First-principles data

trigonal Sr3Ga3SbSi2O14 [#150], point defect V_O, site 6g at 0.09 0.22 0.77
functional: hybrid DFT (HSE06)
remark: From another starting structure this defect rearranged the whole cell, so a lower form exists, its energies are upper limits, and its levels may be wrong
ε(2+/0) − Ev: 2.66 eV
Ec − ε(2+/0): 2.85 eV

rutile germanium(IV) oxide, V_O-As_Ge associate
functional: DFT (r2SCAN)
ε(3+/+) − Ev: 0.55 eV
ε(+/-) − Ev: 2.65 eV

rhombohedral BaMg3(CO3)4 [#155], point defect V_O, site 18f at 0.01 0.22 0.2
functional: r2SCAN with HSE06 band edges
remark: further charges may be stable
ε(2+/0) − Ev: 2.56 eV
Ec − ε(2+/0): 4.25 eV
acceptor ionization energy (0/-): 5.43 eV
Ec − ε(0/-): 1.38 eV

inverse spinel magnesium orthostannate [#74], point defect V_O, site 8h at 0 0.02 0.24
functional: hybrid DFT (HSE06)
remark: further charges may be stable
ε(2+/+) − Ev: 2.55 eV
Ec − ε(2+/+): 1.92 eV
ε(+/0) − Ev: 2.79 eV
donor ionization energy (+/0): 1.68 eV